Simulation summary

When a free-standing (112) film of 2 cation layers cut from anatase (I41/amd) TiO2 (bare) is calculated with one-shot HSE06 on r²SCAN+rVV10 orbitals and geometries (remark: not checked against measurements; these methods wrongly put other TiO2 phases below rutile), the energy of the bulk counterpart above bulk rutile (P42/mnm) is -90.5 meV per cation.
We ran PBEsol on r²SCAN+rVV10 geometries on a free-standing (001) film of 3 cation layers cut from α-PbO2-type (Pbcn) GeO2 (indexed on a 4.3 × 5.3 × 4.8 Å cell, bare) (remark: not checked against measurements) and found that its energy of the bulk counterpart above bulk rutile (P42/mnm) is 98.0 meV per cation.